Simulation summary

Copper at a substitutional site (Cu_{Nb}) in Nb [Im-3m, cubic] was studied in RPBE + defect scattering theory, where its residual resistivity in the dilute limit equals 3.67 μΩ cm per at.%.
Within HSE06 (partly with r²SCAN force constants) + T-matrix and Boltzmann transport, a potassium substitutional on aluminum (K_{Al}) in w-AlN (defect charge -2, conc. 1E20 cm-3, w/o free-carrier scattering, directional avg.) (remark: the same calculation in r2SCAN missed its lab check on dopants that give free carriers; the defect's scattering is probably a little low) is found to have a reduction of the lattice thermal conductivity at 300 K of 64 % and an added thermal resistivity at 300 K of 5.2 m K/kW.
the transition-state structure for N diffusing into the Cu(111) slab (N at 2.0 at./nm², between its strongest binding sites 0 to 2.15 Å and 2.15 to 4.3 Å under the surface) was studied in rev-vdW-DF2, where its height of N above the clean surface's top atoms equals -1.94 Å, its distance from N to the nearest Cu equals 1.78 Å and its Bader charge of N equals -0.98 e.
Within DFT-r2SCAN, an O atom (bonded to 1 In and 2 Ga; 3.97 Å from the defect) at an O vacancy holding one H (charge -1; as H on metal; the missing O was bonded to 1 In and 2 Zn; nearest metals Zn at 1.9 Å, In at 2.4 Å, Zn at 2.8 Å, Ga at 3.2 Å and Ga at 3.4 Å) in low-density non-crystalline InGaZnO4 (mass density 5.24 g/cm³) (remark: such values missed their lab check; a learned potential made the glass; metals trap two of the electrons, and in HSE06 such forms are almost never as stable as charge +1) is found to have a quadrupole coupling C_Q of ¹⁷O of 5.38 MHz and a field-gradient asymmetry η of 0.43.
MeC(NMe)2* + N2H4* → MeC(NMe)(NHMe)* + NH2NH* on Ru(10-11) (HMe-amd: N,N'-dimethylacetamidine, Me-amd: N,N'-dimethylacetamidinate) was studied in RPBE//rev-vdW-DF2 (remark: not checked against measurements), where its reaction energy (each species adsorbed separately) equals -0.35 eV.
Within ωB97M(2)//PBE0-D3(BJ), the gas-phase reaction Zr(OH)2 → Zr(OH) + OH (remark: not checked against measurements; a ground state's spin is unsure) is found to have a bond dissociation enthalpy at 298 K of 533.4 kJ/mol.
Within transition-state theory on rev-vdW-DF2//r²SCAN+rVV10, the reaction MoF6 → MoF5* + F* at a full inhibitor layer of acetylacetone (enol) (bound by Hacac → C5H7O2* + ½ H2; 3.4 per nm²), less one molecule per cell, on bare TiN(100) slab (A = 1.78 nm², P = 10 Pa) (remark: not checked against measurements; its electronic state is in doubt; other bonds change too; the product can fall back, so it assumes a further step that takes 1 s; with estimated vibrations) is found to have a log10 of the net rate per site in s⁻¹, ignoring competing reactions (250 °C) of 2.8, a log10 of the net rate per site in s⁻¹, ignoring competing reactions (400 °C) of 2.4 and a log10 of the net rate per site in s⁻¹, ignoring competing reactions (550 °C) of 2.2.
Within PBEsol ΔSCF on r²SCAN+rVV10 geometries, a Si atom (in BrSi; bonded to Br, and to 3 Rh of the surface) of reacted SiBr4 (split into BrSi (on Rh) and 3 × Br (on Rh)) on bare (111)-oriented rhodium surface (coverage = 1.01/nm2) (remark: not checked against measurements; other products may be lower) is found to have a core-level Si 2p3/2 binding-energy shift (relative to Si bonded to 4 Br in gaseous SiBr4, after adding the adsorbate-free surface's work function) of -4.37 eV.
Within r²SCAN on HSE06 geometries, Al on Zn's site next to a vacancy of Zn in wurtzite ZnO [P63mc] (charge +1, spin 1, about Cs symmetry, nucleus: O with 4 Zn at 1.95 to 1.99 Å, 3.02 Å from the atom with the most spin, mean of 2 alike) is found to have a quadrupole coupling eQVzz/h of ¹⁷O of -0.74 MHz and a net spin on the atom (in its Voronoi cell) of 0.048 electrons.
An aluminum vacancy defect adjacent to a gallium substitutional on aluminum (v_{Al}–Ga_{Al}) in corundum (Al2O3) (at the global minimum of its migration energy profile) was studied in DFT-r2SCAN (remark: a rival form or path lies close; not checked against measurements), where its lowest principal value of the elastic dipole (positive if it expands the crystal) (charge -3, Fermi level at the valence band top) equals 0.3 eV, its middle principal value of the elastic dipole (positive if it expands the crystal) (charge -3, Fermi level at the valence band top) equals 22.1 eV and its highest principal value of the elastic dipole (positive if it expands the crystal) (charge -3, Fermi level at the valence band top) equals 22.1 eV.
A surface O atom (bonded to 3 Hf; 3.9 Å below the adsorbate-free surface's top heavy atom) beside reacted F2 (split into 2 × F (on Hf)) on amorphous HfO2 with 6.7 OH per nm² (coverage 0.84 per nm²) was studied in HSE06 ΔSCF on r²SCAN+rVV10 geometries (remark: its lab check passed, but had no case like this; one small patch, and a learned potential made the glass; other products may be lower), where its core-level O 1s binding energy (from the vacuum level of the adsorbate-free surface, calibrated to one measured line) equals 534.21 eV and its core-level O 1s binding-energy shift (relative to the substrate's own line) equals -0.14 eV.
the reaction Rh(Me-amd)(CO)2* + H* → Rh(CO)2* + HMe-amd* on Si-terminated MnP-type RhSi(011) (axes b < a < c) (HMe-amd: N,N'-dimethylacetamidine, Me-amd: N,N'-dimethylacetamidinate) was studied in harmonic transition-state theory on RPBE//rev-vdW-DF2, where its log10 of the forward rate constant in s⁻¹ (200 °C, per site at unit coverages) equals 7.5, its log10 of the forward rate constant in s⁻¹ (300 °C, per site at unit coverages) equals 8.4, its log10 of the forward rate constant in s⁻¹ (400 °C, per site at unit coverages) equals 9.1 and its log10 of the backward rate constant in s⁻¹ (300 °C, per site at unit coverages) equals -0.1.
The reaction Si-H* + Hf(NMe2)4 → Si-NMe2* + HfH(NMe2)3 (Hf(NMe2)4 = tetrakis(dimethylamido)hafnium) at a full inhibitor layer of butylphosphonic acid (bound by BuPO3H2 + H* → PC4H10O3* + H2; 5.1 per nm²) on H-capped silicon (100)-(2×1) surface, one H on each atom of the dimers (A = 1.18 nm², P = 10 Pa) was studied in transition-state theory on rev-vdW-DF2//r²SCAN+rVV10 (remark: not checked against measurements; a surface atom is drawn up, over an unknown barrier; from a constrained structure, not a true saddle; other bonds change too; the final products' energy is unknown; with estimated vibrations), where its log10 of the net rate per site in s⁻¹, ignoring competing reactions (150 °C) equals -65.8, its log10 of the net rate per site in s⁻¹, ignoring competing reactions (250 °C) equals -54.2 and its log10 of the net rate per site in s⁻¹, ignoring competing reactions (350 °C) equals -46.4.
Ag_3 on clean ZrN(100) (most stable isomer lying flat on the surface) was studied in r²SCAN+rVV10, where its shortest Ag-Ag distance within the cluster equals 2.77 Å, its shortest distance to a surface N atom equals 2.86 Å, its net Bader charge on the cluster equals -1.35 e, its net Hirshfeld spin moment on the cluster equals 0.0 μB and its adhesion energy against the free cluster frozen in this shape (positive if bound) equals 4.22 eV.
the reaction MoHCp(CO)3* → MoH(cyclo[CCHCHCHCH])(CO)3* + H* on Mo(110) was studied in optB88-vdW//rev-vdW-DF2 (remark: the same calculation in rev-vdW-DF2 missed its lab check; a much lower path may exist; it probably has a faster way to split), where its activation barrier from the adsorbed reactant equals 1.82 eV and its energy of the transition state relative to the gas-phase reactant equals -3.42 eV.
Within B2GP-PLYP-D3(BJ)//ωB97X-D3(BJ), the reaction MgCl(OH)(g) → MgCl(g) + OH(g) (remark: not checked against measurements) is found to have a bond dissociation energy at 0 K of 4.58 eV.
Within r²SCAN + Boltzmann transport with a constant mean free path, TiP-type HfAs (crystal structure from r2SCAN) (remark: this method missed its lab check) is found to have an apparent carrier density from the size of the mean Hall coefficient at 295 K of 0.576 ×10²² cm⁻³ and a Hall mobility at 295 K per nm of mean free path of 3.98 cm²/(V s).
Within r²SCAN+rVV10, the band of the Hf-N stretch of N bonded to two C and Hf (mixed with the rock of CH3 bonded to N; the lower in wavenumber of 2 such; one mode per cell) at the reacting site after the step Ge-H* + Hf(NEtMe)4 → Ge-Hf(NEtMe)3* + HNEtMe on Ge(100)-(2×1)-H phase with all dimers doubly occupied as H–Ge–Ge–H (1.3 nm² supercell) (remark: the product may have lower forms) is found to have a mean length of the stretching bonds of 2.006 Å, a Cartesian force constant between the bond's two atoms (along the bond) of 19.7 eV/Å² and a share of the named motion in the band of 40 %.
Within DFT-HSE06, a vacancy of O in α-quartz SiO2 [P3221] (charge +1, spin 1/2, about C1 symmetry, nucleus: O with 2 Si at 1.61 to 1.62 Å, 1.62 Å from the atom with the most spin, the 2nd highest in isotropic coupling's size of 3 such) (remark: this charge is never the stable one) is found to have a net p spin on the atom (in its PAW sphere) of 0.031 electrons.
Within DFT-r2SCAN, a Zn atom (bonded to 3 O; to 4 O without the defect; 2.55 Å from the defect) at an O vacancy holding one H (charge +1; as H on metal; the missing O was bonded to 2 In and 2 Zn; nearest metals In at 2.1 Å, In at 2.3 Å, Zn at 2.5 Å, Zn at 3.1 Å and In at 3.7 Å) in amorphous InGaZnO_x (In/Ga/Zn molar ratio 2/1/2) (remark: not checked against measurements; a learned potential made the glass; without the cell's charged background, about 0.2 eV higher per unit of positive charge; with the core hole its sign may differ) is found to have an initial-state Zn 1s binding-energy shift (relative to its element's mean in the defect-free film) of 0.76 eV and an initial-state Zn 1s binding-energy shift (relative to the same atom without the defect) of 0.71 eV.
Within HSE06-D3(BJ)//r²SCAN+rVV10, the reaction HfCp(OMe)3 → Hf(C5H5)(OMe)2* + OMe* (HfCp(OMe)3 = (cyclopentadienyl)trimethoxohafnium) on amorphous WO3 surface bearing 4.1 OH groups per square nanometer, a model of the native oxide on W metal (1.46 nm² surface unit cell) (remark: r2SCAN+rVV10 missed its lab check on barriers; a lower path may exist; one patch of a glass that a learned potential made; other bonds change too) is found to have a transition-state energy (relative to the separated reactants) of -1.33 eV.
Within transition-state theory on ωB97M-V//r²SCAN+rVV10, the reaction Ru(tmm)(CO)3 → Ru(tmm)(CO)2* + CO (Ru(tmm)(CO)3 = tricarbonyl(trimethylenemethane)ruthenium) at a full inhibitor layer of butanal (bound by butanal + H* → C4H9O*; 3.0 per nm²), less one molecule per cell, on m-ZrO2(-111) hydroxylated with 4.5 bridging OH nm⁻² (A = 1.33 nm², P = 10 Pa) (remark: not checked against measurements; with estimated vibrations) is found to have a log10 of the net rate per site in s⁻¹, ignoring competing reactions (150 °C) of -11.7, a log10 of the net rate per site in s⁻¹, ignoring competing reactions (250 °C) of -9.7 and a log10 of the net rate per site in s⁻¹, ignoring competing reactions (350 °C) of -8.4.
The initial uptake of (2,4-dimethylpentadienyl)(ethylcyclopentadienyl)ruthenium with no inhibitor on bare TiN(100) versus amorphous SiO2 with 4.1 OH per nm² (precursor gas at 10 Pa) was studied in transition-state theory on optB88-vdW//r²SCAN+rVV10 (no better than guessing on published processes) (remark: r2SCAN+rVV10 missed its lab check on sticking probabilities; first steps on ideal surfaces, not a film's selectivity; one patch of a glass that a learned potential made; the limits are for a further step that takes 1 s or no time; the slab has a lower form; this approach missed its lab check on selectivity; uptake on SiO2 is rough; uptake on TiN(100) may be too high), where its lower limit of log10 of the uptake rate on TiN(100) over that on SiO2 (150 °C) equals -5.8, its lower limit of log10 of the uptake rate on TiN(100) over that on SiO2 (250 °C) equals -2.8, its lower limit of log10 of the uptake rate on TiN(100) over that on SiO2 (350 °C) equals -5.3, its upper limit of log10 of the uptake rate on TiN(100) over that on SiO2 (150 °C) equals -1.6, its upper limit of log10 of the uptake rate on TiN(100) over that on SiO2 (250 °C) equals -1.0 and its upper limit of log10 of the uptake rate on TiN(100) over that on SiO2 (350 °C) equals -1.9.
Within RPBE, diffusion of the Ga_{Ti}-v_{Ti} complex in C54 TiSi2 [Fddd, orthorhombic] (path: the lowest for long-range travel along one line) (remark: not checked against measurements) is found to have a migration barrier of 3.48 eV, a migration volume (positive if pressure raises the barrier) of 12.1 Å³, a slope of the migration barrier with tensile biaxial strain in the (001) plane of -139 meV/% and a slope of the migration barrier with tensile strain under uniaxial stress along [100] of -11 meV/%.